First-principles data

transition-state theory on r2SCAN+rVV10 run on hydroxylated monoclinic HfO2(-111), with 2.3 terminal OH and 2.3 bridging OH per nm², reaction O-Hf(C5H5)(NMe2)2* + O3 → O-Hf(NMe2)2(C5H5O3)* (oxidant's insertion; following O-H* + HfCp(NMe2)3 → O-Hf(C5H5)(NMe2)2* + HNMe2; the grafted Hf is bonded to two O of the surface), 1.31 nm² cell (remark: not checked against measurements; a barrierless path may exist; one determinant describes ozone poorly) finished: log k (base 10, s⁻¹) referenced to the adsorbed state, T = 300 °C = 9.2, log k (base 10, s⁻¹) referenced to the adsorbed state, T = 400 °C = 9.6
transition-state theory on ωB97M-V//r2SCAN+rVV10 with a CCSD(T) cluster correction run on amorphous SiO2 surface with an OH density of 4.1 nm⁻², reaction O-Si(nPr)(OMe)2* + H2O → O-Si(nPr)(OH)(OMe)* + MeOH (co-reactant's ligand exchange; following O-H* + Si(nPr)(OMe)3 → O-Si(nPr)(OMe)2* + MeOH; the grafted Si is bonded to one O of the surface), 1.45 nm² cell (remark: r2SCAN+rVV10 missed its lab check on barriers; one patch of a glass that a learned potential made) finished: log k (base 10, s⁻¹) referenced to the adsorbed state, T = 300 °C = 2.5, log k (base 10, s⁻¹) referenced to the adsorbed state, T = 400 °C = 3.8
transition-state theory on ωB97M-V//r2SCAN+rVV10 run on β-Si3N4(0001) terminated with 6.0 NH2 and 6.0 NH groups per nm², reaction Ru(chd)(CO)3 → Ru(chd)(CO)2* + CO (neutral ligand's displacement; chd = 1,3-cyclohexadiene), 1.50 nm² cell (remark: not checked against measurements; a lower path may exist) finished: log k (base 10, s⁻¹) referenced to the adsorbed state, T = 100 °C = -7.4, log k (base 10, s⁻¹) referenced to the adsorbed state, T = 200 °C = -3.0, log k (base 10, s⁻¹) referenced to the adsorbed state, T = 300 °C = -0.1, log k (base 10, s⁻¹) referenced to the adsorbed state, T = 400 °C = 1.9
transition-state theory on r2SCAN+rVV10 run on AlN(0001) with co-adsorbed H on surrounding sites, reaction NH2* + H* → NH* + H2(g) (elimination from an adsorbed fragment; the group's H leaves with the other site's H) at two neighbouring top atoms (Al-NH2 and Al-H), H on three top atoms in four, 1.00 nm² cell (remark: not checked against measurements; the surface rearranged as it relaxed) finished: log10 of k in 1/s for the activated step at a temperature of 1100 °C = 8.3, log10 of k in 1/s for the activated step at a temperature of 1350 °C = 9.1, log10 of k in 1/s for the activated step at a temperature of 1600 °C = 9.6
transition-state theory on HSE06-D3(BJ)//r2SCAN+rVV10 with a ωB97M-V cluster correction run on H/Si(001)-(2×1), reaction H* + H* → H2(g) (recombinative desorption) at neighbouring atoms of two dimers in one row (Si-H and C-H), 2.36 nm² cell (remark: r2SCAN+rVV10 missed its lab check on barriers) finished: log10 of k in 1/s for the activated step at a temperature of 400 °C = -12.6, log10 of k in 1/s for the activated step at a temperature of 600 °C = -6.5, log10 of k in 1/s for the activated step at a temperature of 800 °C = -2.8, log10 of k in 1/s for the activated step at a temperature of 1000 °C = -0.1
transition-state theory on ωB97M-V//r2SCAN+rVV10 run on clean InP(110), reaction Ga(C2H5)3(g) → Ga(C2H5)2* + C2H5* (dissociative adsorption; Ga(C2H5)2 goes to the P atom and C2H5 to the In atom) at two top atoms that surface each other across a trough (bare In and bare P), 1.47 nm² cell (remark: r2SCAN+rVV10 missed its lab check on barriers) finished: log k (base 10, s⁻¹) referenced to the adsorbed state, T = 400 °C = 11.4, log k (base 10, s⁻¹) referenced to the adsorbed state, T = 550 °C = 11.7, log k (base 10, s⁻¹) referenced to the adsorbed state, T = 700 °C = 11.9
transition-state theory on ωB97M-V//r2SCAN+rVV10 run on clean (110)-oriented GaAs surface, reaction Zn (adatom) + Ga (top layer) → Zn (top layer) + Ga (adatom) (an adatom's exchange into the top layer), 1.35 nm² cell (remark: not checked against measurements) finished: log10 of k in 1/s for the activated step at a temperature of 400 °C = 4.4, log10 of k in 1/s for the activated step at a temperature of 550 °C = 6.0, log10 of k in 1/s for the activated step at a temperature of 700 °C = 7.0
transition-state theory on RPBE//r2SCAN+rVV10 run on Si(111) with one H bonded to every outermost Si atom, etch step (*Si)SiF3 + HF(g) + HF(g) → *SiH + HF(g) + SiF4(g) (HF breaking the last Si-Si back bond, with a second HF as the proton's relay; once the site has reacted with 2 HF), 1.15 nm² cell (remark: r2SCAN+rVV10 missed its lab check on barriers) finished: common logarithm of the elementary-step rate constant in s⁻¹ at 25 °C, referenced to the adsorbed state = -19.7